Computed values

formula, symmetry, case, functional, surface energy per unit area [J/m^2]
ScTaC (0001) surface, "P-3m1, No. 164", -, r2SCAN, 1.17
ZnMnSnO4 (112) surface, "P4_122, No. 91", -, r2SCAN+U, 1.36
Gd2Al3 (101) surface, "Fdd2, No. 43", -, r2SCAN, 1.33
pyrochlore Bi2Sn2O7, Fd-3m, (411) surface, r2SCAN, 1.40
MgGa2Te4 (102) surface, "I-4, No. 82", -, r2SCAN+rVV10, 0.51
Zr6N (0001) surface, "P-3m1, No. 164", -, r2SCAN, 1.89
AgZn2GaO4, Pmn21, (010) surface, r2SCAN, 0.94
Sc7Co2Te2 (010) surface, "Imm2, No. 44", -, r2SCAN, 0.81